First-principles data

crystal	space group	case	functional	remark	result
V_O+H complex in a-InGaO with In:Ga = 1:2	-	EF = E_CBM, μ referenced to ½O2 and ½H2	HSE06 (relaxed in HSE06)	a learned potential made the glass; not checked against measurements	SD of E_form over sites (charge state +1) 0.36 eV
the reaction RhCp(CO)2* → RhCp(CO)* + CO* on Rh(111) precovered with 5.7 NH per nm²	-	1.57 nm² cell	harmonic transition-state theory on rev-vdW-DF2	this method missed its lab check on clean surfaces' barriers; may be too fast, as any rise to the separated fragments isn't counted	log10 kf(200 °C) in s⁻¹ 9.9; log10 kf(300 °C) in s⁻¹ 10.5; log10 kf(400 °C) in s⁻¹ 10.9; log10(sr) at 300 °C, with sr the reactive sticking coefficient without blocking by the layer 0.0
Si0.5Ge0.5(100)-p(2×2) (clean, asymmetric-dimer model)	-	surface Si atom (bonded to 2 Si and Ge, and to N of the adsorbate; 0.6 Å below the adsorbate-free surface's top heavy atom) beside reacted SiMe2(NMe2)2 (split into C4H12NSi (on Ge and Si) and C2H6N (on Si)), coverage 0.82 × 10¹⁴ cm⁻²	PBEsol ΔSCF on r2SCAN+rVV10 geometries	its lab check passed, but had no case like this; one random arrangement of the alloy; other products may be lower	BE(Si 2p3/2) relative to E_vac of the surface prior to adsorption (single-line experimental calibration) 104.78 eV; Si 2p3/2 CLS relative to the substrate component 0.49 eV
hexagonal La2O3	P-3m1	Ti on La's site, charge +1, atom: O with 1 Ti at 1.83 Å and 3 La at 2.43 Å, 1.8 Å from the defect	r2SCAN meta-GGA	-	ground-state Bader charge of O -1.27 e; defect-induced change in the Bader charge on oxygen 0.09 e
H2 on CO/Mo(110) at a precoverage of 7.1 CO/nm²	-	in-plane cell area 1.12 nm²	optB88-vdW//rev-vdW-DF2	the same calculation in rev-vdW-DF2 missed its lab check on clean surfaces; it may split as it lands	change in E_ads with respect to the pristine surface (positive = less strongly bound) 0.05 eV
3C-silicon carbide	F-43m, no. 216	point defect Cu_i, each chemical potential set to the energy per atom of the pure element	HSE06 hybrid DFT	a lower state may be missing; not checked against measurements	formation energy for EF in the middle of the band gap 4.21 eV; defect charge state q (EF at midgap) 1 e; formation energy E_f of the defect with charge +1 for a Fermi level at the top of the valence band 3.10 eV
amorphous indium gallium zinc oxide with an atomic ratio of In:Ga:Zn = 1:1:2	-	Ga atom (neighbours O at 1.80, 1.81, 1.86 and 1.94 Å; nearest metal Zn at 3.16 Å; 2.41 Å from the defect) at interstitial H (charge +1; as a hydroxyl; nearest metals Ga at 2.4 Å, Zn at 2.5 Å, Zn at 2.6 Å, Zn at 2.8 Å and Ga at 2.9 Å)	HSE06 on r2SCAN geometries	such values missed their lab check; a learned potential made the glass	nuclear quadrupole coupling constant C_Q of ⁷¹Ga -23.4 MHz; quadrupole asymmetry parameter η 0.70
Si(100)-(2×1):Cl with Cl–Si–Si–Cl dimers	-	Hf atom (in C11H13Hf; bonded to 11 C, and to Cl of the surface) of reacted HfCp2Me2 (split into C11H13ClHf (with Cl from the slab, with no bond to the surface) and CH3 (on Si)), coverage 0.85 × 10¹⁴ cm⁻²	r2SCAN on r2SCAN+rVV10 geometries	other products may be lower	Bader charge on Hf in the ground state 2.14 e; Hf Bader charge (core-hole state, incl. hole charge) 2.02 e; increase in the adsorbate's Bader electron population with the core hole (an overestimate of the charge transfer) 0.23
H/Cu(100) with 15.8 H atoms nm⁻² adsorbed on the originally clean surface	-	removal of one surface atom as Cu(g), surface area of 1.01 nm² per cell	r2SCAN+rVV10	not checked against measurements; a rebuilt layer, which a real surface needn't reach; an upper bound	minimum removal energy over the sites sampled, any ligands coming from the surface 3.95 eV
cubic platinum (Pt)	Fm-3m, no. 225	freestanding (111) thin film (t = 2.26 nm), 10-layer slab	RPBE on rescaled PBEsol geometries	not checked against measurements	energy ΔE above the bulk crystalline phase (T = 0 K) 0.110 eV/atom; excess energy normalized by the nominal surface area at 0 K 1.28 J/m^2
OH-terminated α-cristobalite SiO2(101), 4.9 single SiOH/nm²	-	reaction O-H* + SiH2I2 → O-SiH2I* + HI (first ligand exchange), A = 1.63 nm² per surface cell	transition-state theory on ωB97M-V//r2SCAN+rVV10	r2SCAN+rVV10 missed its lab check on barriers	log rate (base 10, s⁻¹ per free site) with the gas at 1 Torr as the initial state, at 100 °C -4.0; log rate (base 10, s⁻¹ per free site) with the gas at 1 Torr as the initial state, at 200 °C -3.2; log rate (base 10, s⁻¹ per free site) with the gas at 1 Torr as the initial state, at 300 °C -2.7; log rate (base 10, s⁻¹ per free site) with the gas at 1 Torr as the initial state, at 400 °C -2.3; lg(k/s⁻¹), adsorbed state → TS, at 100 °C 1.7; lg(k/s⁻¹), adsorbed state → TS, at 200 °C 3.8
system of two uncharged Ba atoms in free space	-	spin-polarized (unrestricted), lowest state found	scalar-relativistic r2SCAN	-	expectation value of the total spin-squared operator S² at r = 1.4 Å 12.01; expectation value of the total spin-squared operator S² at r = 1.5 Å 12.01; expectation value of the total spin-squared operator S² at r = 1.6 Å 1.00; expectation value of the total spin-squared operator S² at r = 1.8 Å 2.31; expectation value of the total spin-squared operator S² at r = 2 Å 2.01; expectation value of the total spin-squared operator S² at r = 2.2 Å 2.01
InGaZnO4 (amorphous, low density, 5.53 g/cm³)	-	Ga atom (neighbours O at 1.82, 1.82, 1.89 and 1.89 Å; nearest metal Zn at 2.90 Å; 4.36 Å from the defect) at interstitial H (charge 0; as H on metal; nearest metals Zn at 1.8 Å, In at 2.2 Å, In at 3.0 Å, Zn at 3.1 Å and Zn at 3.3 Å)	HSE06 on r2SCAN geometries	a learned potential made the glass; the structure isn't a minimum in HSE06; this form is never the stable one in HSE06	spin-up minus spin-down s-electron count in the atomic PAW sphere 0.001 electrons; atomic p spin population (PAW sphere) 0.002 electrons; d spin density integrated over the atom's PAW sphere 0.001 electrons
aniline adsorbed on Ge(100)-(2×1), with one Cl on each dimer atom	-	coverage 0.78 per nm², intact	ωB97M-V//r2SCAN+rVV10	not checked against measurements	adsorbate binding energy Eb (more negative = stronger binding) -0.44 eV
amorphous In-Ga-Zn oxide (In:Ga:Zn = 4:1:1)	-	O atom (bonded to 1 In, 1 Ga and 1 Zn at 1.84 to 2.05 Å), defect-free, quenched sample 3	LAK on r2SCAN geometries	such values missed their lab check; a learned potential made the glass	¹⁷O quadrupolar coupling constant C_Q 5.21 MHz
reaction AlCl3(g) + Si2H6(g) → Al(SiH3)Cl2(g) + SiH3Cl(g)	-	-	ωB97M-V//ωB97X-D3(BJ)	not checked against measurements; part of the path wasn't followed, so the barrier may be higher	activation enthalpy at 298 K relative to the separated reactants on the singlet surface 112.7 kJ/mol
hydroxylated monoclinic HfO2(-111), with 2.3 terminal OH and 2.3 bridging OH per nm²	-	Hf atom (in C3H9HfNO; bonded to N and O, and to 3 O of the surface) of the adsorbed product of the step (O)2Hf(NEtMe)2* + H2O → (O)2Hf(NEtMe)(OH)* + HNEtMe (earlier: Hf(NEtMe)4 binds at O-H and loses NEtMe as HNEtMe, then the grafted group loses NEtMe as HNEtMe to another O-H), coverage 0.76 per nm²	PBEsol ΔSCF on r2SCAN+rVV10 geometries	its lab check passed, but had no case like this; the product may have lower forms; less sure for a transition metal in a compound	Hf 4f7/2 CLS relative to the substrate component -0.48 eV
elementary step AlH(N(CH3)3)* → Al(N(CH3)3)* + H* over Ru(0001)	-	-	harmonic transition-state theory on r2SCAN+rVV10//rev-vdW-DF2	the same calculation in rev-vdW-DF2 missed its lab check on barriers	log10 kf(200 °C) in s⁻¹ 12.8; log10 kf(300 °C) in s⁻¹ 13.0; log10 kf(400 °C) in s⁻¹ 13.1; 300 °C reverse rate constant per site at unit coverages, log10(k/s⁻¹) 12.4
amorphous indium gallium zinc oxide with an atomic ratio of In:Ga:Zn = 1:2:1	-	O atom (bonded to 1 In, 1 Ga and 1 Zn at 1.82 to 2.20 Å), defect-free quenched configuration #2	r2SCAN meta-GGA	such values missed their lab check; a learned potential made the glass	¹⁷O quadrupolar coupling constant C_Q 5.22 MHz; quadrupole asymmetry parameter η 0.70
an intermediate of the gas-phase ligand exchange HfF4 + Al(C2H5)3 → Hf(C2H5)F3 + Al(C2H5)2F	-	singlet, with both the old and the new bonds	ωB97X-D3(BJ)	-	distance between the Al and F atoms that become bonded in the reaction 1.80 Å; Mayer bond order of the Al–F bond formed in the reaction 0.64
Si–N acid hydrolysis with H3O⁺(aq) at Si(NH2)2-NH in cyclo-Si(NH2)2NH(SiH2NH) (Si3N4 cluster model)	-	etchant conc. 1 M, 3 added explicit waters, 2nd alternate to the lowest path located, associative type	LC-ωPBE-D3(BJ)/SMD//B3LYP-D4	this method missed its lab check; a structure keeps a stray imaginary mode; ωB97M-V's Si-N barriers are far below those from measured etch rates	Δ‡G at 25 °C (greatest increase from the reactants or any preceding local minimum) 17.7 kJ/mol
BaTiO3	P4mm	tetragonal perovskite structure, in tension along [001], other stresses relaxed	r2SCAN meta-GGA	in r2SCAN the structure is unstable, or nearly so, even before it's strained; the structure may change to another form before the highest stress	lateral strain in the [100] direction at 42.5% elongation -7.1 %; lateral strain in the [100] direction at 45% elongation -7.3 %; lateral strain in the [100] direction at 47.5% elongation -7.4 %; lateral strain in the [100] direction at 50% elongation -7.5 %; lateral strain in the [100] direction at 52.5% elongation -7.3 %; lateral strain in the [100] direction at 53.6% elongation -7.2 %
the gas-phase reaction Sc(iBu)3 → ScH(iBu)2 + Me2C=CH2	-	-	transition-state theory on ωB97M(2)//PBE0-D3(BJ)	not checked against measurements; the saddle lies below the separated products	base-10 logarithm of the high-pressure limiting rate constant (in s⁻¹) at 200 °C 5.2; base-10 logarithm of the high-pressure limiting rate constant (in s⁻¹) at 300 °C 6.6; base-10 logarithm of the high-pressure limiting rate constant (in s⁻¹) at 400 °C 7.6
dissociation of adsorbed BBB into adsorbed B2 and B on the Al/Co-terminated CoAl(110) surface	-	-	optB88-vdW//rev-vdW-DF2	not checked against measurements; the surface itself rearranges	reaction energy for separately adsorbed reactants and products 0.63 eV
gas-phase ion-pair dissociation e⁻ + FeCl3 → FeCl2⁺ + Cl⁻ + e⁻	-	-	CCSD(T)//ωB97X-D3(BJ)	not checked against measurements	0 K thermochemical threshold energy 9.02 eV
gas-phase reaction GeMe3(hfac) → GeMe3 + hfac	-	hfac: hexafluoroacetylacetonato	r2SCAN-D4//PBE0-D3(BJ)	not checked against measurements	ΔH_diss(298 K) of the bond 353.6 kJ/mol
the aqueous oxidation of the Si-Ge bond of SiHF2-GeH3 (a cluster model of SiGe) by HO2⁻	-	3 further explicit waters, etchant at 1 mol/L, multistep oxidation	ωB97M-V/SMD//B3LYP-D4	this method missed its lab check	reactant complex (RC) electronic energy relative to infinitely separated reactants -32.0 kJ/mol; electronic energy change on forming the intermediate adduct from the isolated reactants -113.3 kJ/mol; electronic energy of the second transition state relative to the separated reactants (Ge-O forms, Si-Ge breaks, O-O breaks and H transfer) -70.6 kJ/mol; electronic energy of the product complex relative to the isolated reactants -592.3 kJ/mol
gas-phase dissociative ionization e⁻ + c-C4F7 → c-C4F6⁺ + F + 2 e⁻	-	parent molecule: heptafluorocyclobutyl radical	r2SCAN-D4//ωB97X-D3(BJ)	not checked against measurements	0 K thermochemical threshold energy 13.21 eV
free-standing ZrO2 slab (parent phase: polar orthorhombic Pca21, orientation: (001), cation layers: 2)	-	polar c axis, OH⁻ groups added to the positive face and H⁺ ions to the negative face, 1 of each per 27 Å² surface cell	one-shot HSE06 on r2SCAN+rVV10 orbitals and geometries	not checked against measurements; it may have no barrier to the lower form; rough, as the bare film leaves this phase; only metastable	reaction energy relative to the bare film per pair of charges added to the surfaces, with uptake of H2O (negative if favorable) -0.392 eV
amorphous Si3N4 with 4.3 NH2 and 4.3 NH per nm²	-	reaction N-H* + MoO2Cl2 → N-MoO2Cl* + HCl at a full inhibitor layer of 1,2,4-triazole (bound by triazole + NH2* → C2H2N3* + NH3; 3.4 per nm²), 1.16 nm² cell, gas at 10 Pa	transition-state theory on rev-vdW-DF2//r2SCAN+rVV10	not checked against measurements; its edge-sharing tetrahedra may be unusually reactive; one patch of a glass that a learned potential made; other bonds change too; the slab has a lower form; with estimated vibrations	log10 kr (reverse reaction, kr in s⁻¹) at 400 °C 8.5; Ea for desorption of the gaseous product (Arrhenius, 400 °C) 0.70 eV; base-10 logarithm of the product desorption rate constant in s⁻¹ at 400 °C 10.2
dissociation of adsorbed cyclo[C(C)CHCHCHCH] into cyclo[C(C)CCHCHCH]* and H* on Ir(211)	-	-	harmonic transition-state theory on r2SCAN+rVV10//rev-vdW-DF2	the same calculation in rev-vdW-DF2 missed its lab check on barriers	log10 kf(200 °C) in s⁻¹ 6.1; log10 kf(300 °C) in s⁻¹ 7.4; log10 kf(400 °C) in s⁻¹ 8.2; 300 °C reverse rate constant per site at unit coverages, log10(k/s⁻¹) 4.5
cleavage of the Si-Si bond in the Si model cluster Si(SiH3)F2-SiH3 by HO2⁻ in aqueous solution with retention of the anion's O-O bond	-	1 M etchant, 3 more waters treated explicitly, associative channel	PBE0-D3(BJ)/SMD//B3LYP-D4	this method missed its lab check; rough, as its top isn't a saddle	largest free energy barrier at 25 °C measured from the reactants or any preceding on- or off-pathway minimum 69.1 kJ/mol; log10 of the Eyring rate constant per bond (s⁻¹) at 25 °C and 1 M etchant 0.7